Computed values

Crystal; Symmetry; Case; Functional; Remark; Result; expt.
K2ThCu2S4; C2/m; at 4.5 GPa; PET-OMat-S+D3(BJ) (machine-learned potential); without LO-TO splitting; highest zone-center phonon frequency 335 cm-1; -
HfZrPtSe6; P3m1; +1% biaxial strain in the (0001) plane, other dimensions held; rVV10; -; "energy relative to the unstrained cell 2.226 meV/atom; mean in-plane stress, positive in tension 1.423 GPa"; -
GaIn3BAs5; Cm; -; AM05; doubtful: it includes the strain energy of another functional's geometry; energy of mixing from GaB4As5 and GaIn4As5 in the Cm structure 96.81 meV/atom; -
PdTe5; P2/m; -; HISS; -; theoretical band gap 0.00 eV; -
MnSn4; Im-3m; -; MACE-MPA-0 (machine-learned potential); -; lowest optical phonon at the zone centre (negative if imaginary) 26.40 cm⁻¹; -
InGaZnO4; R3m; -; GGA-PBEsol; doubtful; "mean electronic relative permittivity 4.626; long-wavelength refractive index (mean over directions) 2.151"; InGaZnO4 (phase not stated): electronic permittivity = 3.6
Zn2GaAl; C2/m; -; HSE; -; lowest optical phonon at the zone centre (negative if imaginary) 66.77 cm⁻¹; -
NiAs-type NbS; -; -; optB88-vdW; -; "density of states within about 0.2 eV of the Fermi level 0.703 states/eV per atom; mean Fermi velocity 4.987 10⁵ m/s"; -
ScCuSe2; P-42_1m; -; MACE-MPA-0 (machine-learned potential); -; "elastic constant C44 33.49 GPa; Poisson's ratio (Hill average) 0.286; longitudinal speed of sound in a polycrystal 4.405 km/s; transverse speed of sound in a polycrystal 2.413 km/s; elastic Debye temperature 293.1 K"; -
V2WC2; R3m; -; r²SCAN; -; "density of states within about 0.2 eV of the Fermi level 0.649 states/eV per atom; Drude plasma energy (mean over directions) 5.417 eV; Drude plasma energy (in the basal plane) 5.071 eV; Drude plasma energy (along c) 6.050 eV; resistivity times mean free path, ρλ (mean over directions) 7.359 10⁻¹⁶ Ω m²; resistivity times mean free path, ρλ (in the basal plane) 8.076 10⁻¹⁶ Ω m²"; -
TiHf2Ga; P4/mmm; -; GGA-PBEsol; doubtful; mean Fermi velocity 2.745 10⁵ m/s; -
In6As5N; P31m; -; MACE-MPA-0 (machine-learned potential); -; formation energy -0.17 eV/atom; -
Y2CSe; P6_3/mmc; -; PET-OMAD-S (machine-learned potential); -; bulk modulus 100 GPa; -
CdHgS2; Cm; -; HSE; -; theoretical smallest direct gap 1.180 eV; -
Rb2ZnGeSe4; I-42m; -3% biaxial strain in the (100) plane; BEEF-vdW; -; volume 29.2 Å³/atom; -
beta-Ga2O3; -; -; GGA-PBEsol; -; theoretical band gap 2.22 eV; band gap = 4.9 eV (monoclinic)